orthorhombic Pb$_2$ZrTiO$_6$ (space group Pmm2) (+1.2% (001) biaxial strain) was studied in SevenNet-l3i5 (machine-learned potential), where its volume equals 14 A^3/atom.
Within PBEsol, orthorhombic Fe$_2$NiCu$_2$ (space group Immm) is found to have a formation energy per atom of 0.1 eV/atom.